Calculated properties

silicon telluride (P-31m)
functional: TM
reflectance (589 nm): 43.78 %
index of refraction n for 589 nm light: 4.440
k (589 nm): 1.412
index of refraction n for 193 nm light: 1.020
k (193 nm): 2.361

rock-salt indium monotelluride, uniaxial [110] strain of +2%, laterally clamped
functional: r²SCAN
reflectance (589 nm): 46.53 %
index of refraction n for 589 nm light: 4.456
k (589 nm): 1.888
index of refraction n for 193 nm light: 1.291
k (193 nm): 1.435

CuCoRhF6 (P312)
functional: r²SCAN
remark: doubtful: the run may have ended in a false, metastable or unconverged electronic or spin state
reflectance (589 nm): 19.82 %
index of refraction n for 589 nm light: 1.107
k (589 nm): 1.041
index of refraction n for 193 nm light: 2.169

LaCuO3 (R-3c), -3% uniaxial strain along [0001], other dimensions held
functional: GGA-PBEsol
reflectance (589 nm): 41.79 %
index of refraction n for 589 nm light: 1.460
k (589 nm): 1.995
index of refraction n for 193 nm light: 2.014
k (193 nm): 0.871